Computed values

Calculations on ordered Cs0.5Li0.5H (space group #160) with PBEsol yield a cell volume per atom of 18 Å3/atom.
With PET-OMAD-S (machine-learned potential), we obtain for ordered Hf0.5Zr0.5O2 (space group #31) (-3% strain applied along the [100] axis) a cell volume per atom of 10 Å3/atom.
With vdW-DF3-opt1, we obtain for GaAlNSb (space group #115) a cell volume per atom of 19 Å3/atom.
With OFR2, we obtain for GaAlSSe2 (space group #9) (under biaxial strain of -3% in the (001) plane) a cell volume per atom of 22 Å3/atom.
With r2SCAN, we obtain for Mg2PbGeAs4 (space group #82) a cell volume per atom of 27 Å3/atom.
With HSE06, we obtain for V4AlMo3 (space group #69) a cell volume per atom of 14 Å3/atom.
With PBEsol, we obtain for SrZn2O3 (space group #71) a cell volume per atom of 12 Å3/atom.
With B3PW91, we obtain for Au2HgSiS3Te (space group #8) a cell volume per atom of 27 Å3/atom.